(100) orthorhombic ruthenium diboride surface, 5.7 Å film by PET-OMat-S (machine-learned potential) => surface energy γ 2.3 J/m2
(11-20) CoCuIn3 surface in P3m1, No. 156, 6.6 Å film by DFT (LDA) (remark: doubtful: it includes the strain energy of another functional's geometry) => surface energy γ 1.3 J/m2
Sc2Ga3AlN6 in Cmmm, (010) surface, 19.2 Å film by TM (remark: doubtful: it includes the strain energy of another functional's geometry) => surface energy γ 1.0 J/m2
Zr4RhGe in I422, (100) surface, 9.8 Å film by r2SCAN+SOC (remark: doubtful: it includes the strain energy of another functional's geometry) => surface energy γ 2.1 J/m2
(11-20) CaSn2Te3 surface in P-3m1, No. 164, 6.7 Å film by DFT-PBEsol => surface energy γ 0.6 J/m2
(10-11) Ca3Sn surface in P6_3/mmc, No. 194, 8.2 Å film by r2SCAN+SOC => surface energy γ 0.9 J/m2
(10-10) Co2CuNi2 surface in P-3m1, No. 164, 4.3 Å film by DFT-r2SCAN (remark: doubtful: it includes the strain energy of another functional's geometry) => surface energy γ 2.6 J/m2
(101) Te4Ti5 surface in I4/m, No. 87, 13.8 Å film by DFT-PBEsol => surface energy γ 1.3 J/m2